First-principles data

We ran LAK on r2SCAN geometries on an In atom (bonded to 4 O; to 5 O without the defect; 3.78 Å from the defect) at an O vacancy holding one H (charge -1; as H on metal; the missing O was bonded to 1 In, 1 Ga and 2 Zn; nearest metals Ga at 1.7 Å, Zn at 1.9 Å, In at 2.4 Å, Zn at 2.5 Å and Ga at 3.5 Å) in a-InGaZnO₄ obtained at a quenching rate of 3 K ps⁻¹ (remark: such values missed their lab check, which had only other elements; a learned potential made the glass; it may ionize in a larger cell; metals trap two of the electrons, and in HSE06 such forms are almost never as stable as charge +1) and found that its ¹¹⁵In quadrupole coupling C_Q (eQV_zz/h) is 189 MHz.